Calculated properties

tetragonal CoNi2Si2 [I4/mmm], on the lattice of WNi2Si2 / PBEsol / magnetic moment per atom: 0.2 μB per atom
L12 Fe3Pt [Pm-3m], +1.5% uniaxial strain along [110] / optB88-vdW / magnetic moment per atom: 2.1 μB per atom; vs experiment: unstrained Fe3Pt (Cu3Au type, Pm-3m): saturation moment per atom = 2.24 μB (0 K, ordered state)
orthorhombic UAu2 [Cmcm] / r2SCAN / magnetic moment per atom: 1.0 μB per atom
trigonal TiMn2Se6 [P-3m1] / HSE06 / magnetic moment per atom: 0.7 μB per atom
MnNF [Pmn21], at 8 GPa / PBEsol+U / magnetic moment per atom: 0.0 μB per atom
trigonal Hf2VS2Se4 [P-3m1], -0.8% uniaxial strain along [0001] / r2SCAN+D3(BJ) / magnetic moment per atom: 0.1 μB per atom
cubic TaCo [Pm-3m], -2% biaxial strain in the (001) plane / r2SCAN (remark: not the ground state) / magnetic moment per atom: 0.9 μB per atom
tetragonal Rb3NiO2 [P4_2/mnm], +2.25% uniaxial strain along [110] / r2SCAN / magnetic moment per atom: 0.2 μB per atom